Calculated properties

According to HISS, O_i near the SiO2/Si0.5Ge0.5(001) interface, Si0.5Ge0.5 strained to Si (3.7 Å inward from interface 2 in amorphous SiO2, bonded to 1 O + 1 Si at q = 0 and to 2 Si at q = -2) (remark: one site in one model; one charge is only metastable; its depth differs with its charge; the same calculation in HSE06 missed its lab check) has a defect transition level (0/-1) above E_V of Si0.5Ge0.5 of -0.24 eV.